DFT results

## diamond-cubic germanium, complex formed by nitrogen at a substitutional site and silicon at a substitutional site (N_Ge–Si_Ge), at the measured lattice, charge +1, atom: Si with 1 N at 1.91 Å and 3 Ge at 2.47 Å, part of the defect
r2SCAN ΔSCF results
remark: such values missed their lab check; one k-point can split like atoms by about 0.3 eV; the frozen core may make Si's shifts 10 to 20% too large
initial-state part of the Si 2p shift (relative to Si on Ge's site at charge 0): 1.01 eV

## β-Si3N4(0001) with 6.0 NH2 and 6.0 NH per nm², band of the bend of NH bonded to two Si (the lower in wavenumber of 2 such; 2 modes per cell) at the reacting site before the step N-H* + MoF6 → N-MoF5* + HF, 1.5 nm² cell
r2SCAN+rVV10 results
remark: other bonds also changed, which the equation doesn't show
share of the named motion in the band: 69 %

## ZrSiO4 (space group I41/amd), vacancy of O next to interstitial H, charge -3, C1 symmetry, local vibrational mode: the 2nd highest of 3
r2SCAN meta-GGA results
harmonic wavenumber: 1229 cm-1

## gas-phase reaction Ga(CH3)2F + HF → Ga(CH3)F2 + CH4
ωB97M-V//ωB97X-D3(BJ) results
remark: this method missed its lab check on activation energies
activation enthalpy at 298 K (from separated reactants, singlet path): 26.5 kJ/mol

## amorphous InGaO_x (In/Ga = 1/5), O atom (bonded to 3 Ga; 3.03 Å from the defect) at an O vacancy holding one H (charge +1; as H on metal; the missing O was bonded to 3 Ga; nearest metals Ga at 1.9 Å, Ga at 2.2 Å, Ga at 2.5 Å, Ga at 3.4 Å and Ga at 3.4 Å)
HSE06 on r2SCAN geometries results
remark: such values missed their lab check; a learned potential made the glass; includes a lasting rearrangement of the glass
quadrupole coupling C_Q of ¹⁷O: 5.01 MHz

## tetragonal (P42/nmc) phase of ZrO2 doped with Ca on 6.25% of cation sites, with 3.12% of the O sites vacant for charge compensation, 0% biaxial strain relative to the polar phase's (111) plane, lowest-energy orientation for this phase, one Zr30Ca2O62 SQS cell
r2SCAN+rVV10 results
remark: not checked against measurements
mean optical permittivity: 4.97

## V_O–H complex near the a-ZrO2/a-Al2O3 interface, at a depth of 0.9 Å in amorphous Al2O3 from interface 1
HSE06 hybrid DFT results
remark: one site in one model; includes a wider rearrangement of the stack; a lower structure may be missing; the passivant doesn't stay bonded at the defect; a nearby site is lower; a lower state of another sort isn't counted; its depth differs with its charge; not checked against measurements
binding energy (positive if bound) relative to interstitial H 4.7 Å into the amorphous Al2O3 (Fermi level at the VBM of amorphous ZrO2): -0.30 eV
binding energy (positive if bound) relative to interstitial H 4.7 Å into the amorphous Al2O3 (Fermi level at mid-gap of amorphous ZrO2): -0.30 eV

## (101) face of α-cristobalite (SiO2) bearing 4.9 single silanols (≡Si–OH) per square nanometre, reaction O-SiH3* + AcOH → O-SiH2(OAc)* + H2 (co-reactant's ligand exchange; following O-H* + SiH3(NiPr2) → O-SiH3* + HNiPr2; the grafted Si is bonded to one O of the surface), simulation box cross-sectional area: 1.63 nm2
r2SCAN+rVV10 results
length of the new Si-O bond in the product: 1.69 Å

## W (space group Im-3m), dissolved Be
PBEsol on r2SCAN geometries results
remark: the same calculation in r2SCAN missed its lab check on differences between solutes
equilibrium activation energy of diffusion by vacancies, from its most stable site: 5.14 eV

## Zn diffusion along the coincidence interface of Cu(111) with Al-terminated α-Al2O3(0001), matched at 13:4 surface cells, rotated by 13.9°, Al2O3 strained by -4.2% and -4.2%
DFT (PBEsol) results
remark: the same calculation in r2SCAN missed its lab check; an idealized interface; metastable, as the host can rebuild around the defect; the cell's two interfaces act on each other across the thin layer
segregation energy from its most stable site in bulk Cu (negative if bound): -0.51 eV

## MoS2 monolayer with 1.4 added F atoms/nm², recoil ejection of F from the surface, fluorine at the very top of the slab, attached through 1 F–S bond, recoiling perpendicularly outward, 0 K, 1.40 nm² cell
r2SCAN meta-GGA results
length of its F-S bond to the surface (before the kick): 1.68 Å
Bader charge of the kicked F (before the kick): -0.62 e
mean Bader charge of the S bonded to it (before the kick): 0.54 e

## H-precovered GaN(0001), reaction site excepted, reaction SiH2Cl2(g) + NH2* → NH(SiH2Cl)* + HCl(g) (exchange with a surface group; the molecule's Si atom gives one of its own H atoms to the leaving group, and takes the surface's) at a surface Ga atom, fractional H surface coverage 0.75, Ga-H at a neighbouring site, slab supercell with 1.05 nm² surface area per side
r2SCAN+rVV10 results
remark: other bonds change too; the saddle covers only a later part of the step; the surface rearranged as it relaxed
zero-point correction to the activation barrier (from the start of the path): -0.10 eV
zero-point correction to the transition-state energy (relative to the separated reactants): -0.06 eV

## polar o-Hf0.5Zr0.5O2 with 12.5% of the cations replaced by Y and 3.12% of the O sites left vacant as compensation, 0% biaxial strain relative to the polar phase's (001) plane, lowest-energy orientation for this phase, one Hf14Zr14Y4O62 SQS cell
HSE06 on r2SCAN+rVV10 geometries results
remark: not checked against measurements
highest filled level relative to the polar Pca21 film's (aligned at the anions): 0.00 eV
lowest empty level relative to the polar Pca21 film's (aligned at the anions): 0.00 eV

## V_O filled by one H in amorphous In-Hf-O, In:Hf = 5:1
HSE06 (relaxed in HSE06) results
remark: a learned potential made the glass; not checked against measurements; leaves out levels buried in the valence band; some of its traps are shallow in r2SCAN, and may ionise in a larger cell
standard deviation over sites of the filled Kohn-Sham defect level (charge -1): 0.36 eV

## ZrO2/SiO2 on Si(001), Si atom (bonded to 1 H at 1.60 Å and 3 Si at 2.33 to 2.34 Å; bonded to the added H; 7.0 Å into the Si from the Si/SiO2 interface at the channel's upper face) at interstitial H (charge +1; 7.8 Å into the Si from the Si/SiO2 interface at the channel's lower face) in a stack
HSE06 ΔSCF results
remark: atoms' shifts narrowly missed their lab check; one small model of the interface; the frozen core made Si's shifts 12% too large in test molecules
core-level Si 2p binding-energy shift (relative to the mean line inside the Si without the defect): 1.05 eV

## the intermediate in the aqueous cleavage of the Si-O bond of Si(OH)2-O in the ring Si(OH)2O(SiH2O) (a cluster model of strained SiO2) by H2F3⁻, 3 further explicit waters, etchant at 1 mol/L, associative path; at this point: adduct
B3LYP-D4/C-PCM results
Si-O distance (bond to the leaving group): 1.844 Å
Si-F distance (new bond): 1.698 Å
angle between the new bond and the bond to the leaving group: 173 degrees

## F-43m GaSb with [Si_Ga] = 1.1×10²¹ cm⁻³ (6.25% of Ga sites), ordered doping with neutral centers, lattice parameters constrained to undoped r2SCAN+rVV10 values, excluding spin-orbit coupling
HSE06 on r2SCAN geometries results
remark: not checked against measurements; the sampled k-points may miss some valleys
Fermi level above the conduction band edge: 0.669 eV

## bare (111)-oriented Rh, band of the antisymmetric deformation of CH3 bonded to C (mixed with the umbrella of CH3 bonded to C; the lower in wavenumber of 2 such; one mode per cell) at the reacting site before the step Et* + H* → C2H6 (earlier: C2H6 dissociates at a bond to H), computational cell 1.0 nm² in area
r2SCAN+rVV10 results
share of the named motion in the band: 51 %

## short-circuited capacitor of (100)-oriented tetragonal HfO2 (space group P42/nmc) with (110)-oriented iridium electrodes, 8 cation planes, same lattice as the polar phase, pseudocubic indices, fourfold axis parallel to the film plane along the polar phase's long axis, fcc Ir electrodes strained onto the film, abrupt monodomain
LDA on r2SCAN+rVV10 geometries results
remark: not checked against measurements
out-of-plane electric field in the film (magnitude): 0.2 MV/cm

## adsorbate-free Co (0001) facet, surface Co atom (bonded to 9 Co, and to C of the adsorbate; level with the adsorbate-free surface's top heavy atom; one of 2 alike) beside intact adsorbed C2H4, coverage 1.19 × 10¹⁴ cm⁻²
PBEsol ΔSCF on r2SCAN+rVV10 geometries results
remark: its calibration, in a metal, may not carry over; about the mean of a spin-split line
core-level Co 2p3/2 binding energy (from the Fermi level, calibrated to one measured line): 778.20 eV

## amorphous In-Ga-Zn-O (In:Ga:Zn = 1:4:1), O atom (neighbours Ga at 1.85 Å (which has 4 O), Ga at 2.01 Å (5 O), In at 2.04 Å (6 O)), pristine, quenched model 7, 1 eV broadening, energies calibrated against the measured ZnO peak
LAK with a full core hole on r2SCAN geometries results
remark: such values missed their lab check; a learned potential made the glass
onset of the O K-edge absorption (where the cross-section reaches 0.25 Mb): 532.22 eV
centroid of the O K-edge absorption (over 528 to 548 eV): 538.71 eV
peak energy of the O K-edge absorption (1st of 2 peaks): 533.9 eV
peak energy of the O K-edge absorption (2nd of 2 peaks): 537.6 eV

## bare germanium (001) wafer surface, 2×1 reconstructed, reaction Si2H6(g) → Si2H5* + H* (dissociative adsorption; Si2H5 goes to the Ge atom and H to the B atom) at the two atoms of one dimer (bare Ge and bare B), slab model with a 2.56 nm² lateral cell
RPBE//r2SCAN+rVV10 results
remark: not checked against measurements
adsorption energy before reaction (negative if bound): 0.41 eV
reaction energy (from the separated reactants to the product, at the best site found): -0.96 eV

## P63mc AlN containing 1.3×10²¹ cm⁻³ of Sc_Al substitutional defects (2.78% of Al sites), neutral dopants in a periodic supercell, undoped r2SCAN lattice parameters, without SOC
TASK on r2SCAN geometries results
remark: the same calculation in HSE06 missed its lab check
computed change in the band gap on doping (between the host-like band edges): 0.057 eV

## V_O–2H complex near the o-Hf0.5Zr0.5O2(100)/a-Al2O3 interface, at a depth of 0.0 Å in amorphous Al2O3 from interface 1
HISS results
remark: one site in one model; the glass itself may hold the carrier; the same calculation in HSE06 missed its lab check
transition level above valence band of orthorhombic Hf0.5Zr0.5O2 (0/-2): 5.99 eV